Calculated properties

* Ga6PAs3Sb2 (C2), Cd substituting for Ga (next to 2 As, 1 P and 1 Sb), 1 in 24: r²SCAN+SOC (remark: doubtful: it includes the strain energy of another functional's geometry) substitution energy 0.88 eV
* Cu2ZnGeTe4 (I-4), Sn substituting for Zn, 1 in 4: DFT-r2SCAN (remark: doubtful) substitution energy 1.76 eV
* B2 NiAl (Pm-3m), Si substituting for Ni, 1 in 16: DFT-PBEsol substitution energy 2.03 eV
* Ba3Ti2O6 (I4/mmm, no. 139), point defect Sn_Ti, 1 out of 6: r²SCAN+SOC (remark: doubtful: it includes the strain energy of another functional's geometry) substitution energy 3.36 eV
* CuAlSSe (I212121), Ge substituting for Al, 1 in 8: DFT (LDA) (remark: doubtful: it includes the strain energy of another functional's geometry) substitution energy 2.57 eV
* MnCo2Ge (Fm-3m), Mg substituting for Mn, 1 in 8: PET-OMat-S (machine-learned potential) substitution energy 0.40 eV
* chalcopyrite CuGaSe2 (I-42d), As substituting for Ga, 1 in 8: DFT-r2SCAN substitution energy 2.52 eV
* CdZn7Te8 (Cm, no. 8), point defect Al_Zn (site 6 of 7), 1 out of 21: DFT-r2SCAN (remark: doubtful) substitution energy 1.37 eV
* Ta2MoN3 (P-6m2, no. 187), point defect As_N (next to 6 Ta), 1 out of 12: PET-OMAD-S (machine-learned potential) substitution energy 5.39 eV
* Y2TeS (R3m, no. 160), point defect Se_Te, 1 out of 13: DFT-PBEsol substitution energy -0.65 eV
* Sr2YAsO6 (R-3), Si substituting for As, 1 in 4: DFT-r2SCAN substitution energy -2.16 eV
* Zr2GaC (R3m, no. 160), point defect Li_Ga, 1 out of 7: BEEF-vdW substitution energy 1.80 eV
* chalcopyrite AgGaTe2, point defect In_Ag, 1 out of 8: DFT-r2SCAN substitution energy 1.28 eV
* delafossite PdCoO2 (R-3m), B substituting for Co, 1 in 7: DFT-PBEsol substitution energy -0.92 eV
* TiTaSn4 (I4/mcm, no. 140), point defect Hf_Ti, 1 out of 4: PET-OMat-S (machine-learned potential) substitution energy 0.02 eV
* BaYMn4P4 (P4/mmm, no. 123), point defect Sb_P (4-fold site), 1 out of 16: PET-OMat-S (machine-learned potential) substitution energy 1.64 eV
* Na2Li2CaBi2 (R-3m, no. 166), point defect Si_Bi, 1 out of 8: DFT-HSE06 substitution energy 2.41 eV
* YbZn11 (I41/amd), Au substituting for Zn (site 1 of 3), 1 in 22: DFT-PBEsol substitution energy -0.62 eV
* Ti4Nb2CN5 (C2/m), Cl substituting for N (site 3 of 3), 1 in 15: vdW-DF-C09 (remark: doubtful: it includes the strain energy of another functional's geometry) substitution energy 3.98 eV
* Y2PTe (P6_3/mmc, no. 194), point defect Ta_Y, 1 out of 16: PET-OMat-S (machine-learned potential) substitution energy 3.18 eV
* Sr4HgPb2 (R-3m, no. 166), point defect In_Pb, 1 out of 8: DFT-PBEsol (remark: doubtful) substitution energy 0.87 eV
* Hg2Zn2SeTe3 (R3m, no. 160), point defect Cl_Se, 1 out of 4: r²SCAN+SOC (remark: doubtful: it includes the strain energy of another functional's geometry) substitution energy 0.37 eV
* PtPdTe3S, Au substituting for Pt in a sheet, 1 in 4: MACE-MPA-0 (machine-learned potential) (remark: doubtful: it includes the strain energy of another functional's geometry) substitution energy 1.19 eV
* Ti2GaC MAX phase (P6_3/mmc, no. 194), vanadium dopant on a Ti site, 1 out of 16: DFT-r2SCAN substitution energy 0.46 eV
* In5Ga2P5As2 (Cm, no. 8), point defect Ge_Ga (next to 4 P), 1 out of 6: DFT-HSE06 (remark: doubtful: it includes the strain energy of another functional's geometry) substitution energy 1.68 eV
* Zr7As4 (P-1, no. 2), point defect P_As (site 4 of 4), 1 out of 16: DFT-r2SCAN substitution energy -0.37 eV
* Ti2Ge (I4/mmm, no. 139), point defect Pb_Ge, 1 out of 10: DFT-HSE06 substitution energy 1.93 eV
* NbRhNi4 (F-43m, no. 216), point defect Co_Rh, 1 out of 4: DFT-PBEsol (remark: doubtful: two programs disagree under PBEsol) substitution energy 0.81 eV
* Sc2Ir2O7 (Fd-3m, no. 227), Bi substitutional on Ir, on 1 of 8 sublattice sites: DFT-PBEsol substitution energy -0.18 eV
* In5Ga3Te4Se4 (P3m1), I substituting for Se (site 2 of 4), 1 in 12: r²SCAN+D3(BJ)-ATM (remark: doubtful: it includes the strain energy of another functional's geometry) substitution energy 0.85 eV
* Sr2Ir2GaGe (P4mm), Zn substituting for Ge, 1 in 4: PET-MAD-S 1.6 (machine-learned potential) substitution energy 1.15 eV
* Bi2Si3O9 (P63/m), Zn substituting for Bi, 1 in 4: DFT-HSE06 (remark: doubtful: it includes the strain energy of another functional's geometry) substitution energy 3.05 eV